At the r2SCAN+rVV10 level, amorphous 62.1SiO2–24.2B2O3–13.7GeO2 (mol%) (remark: a learned potential made the glass) shows a density of 2.320 g/cm³, a Young's modulus of 46.652 GPa, a mean coordination of the cations of 3.611, a mean bond length of 1.554 Å and a formation energy of -2.659 eV/atom.
According to r2SCAN with HSE06's shift, amorphous Ti36Ge31Hf26La7 oxide (remark: a learned potential made the glass) has a theoretical Tauc gap of 4.533 eV and a refractive index at 633 nm of 2.047.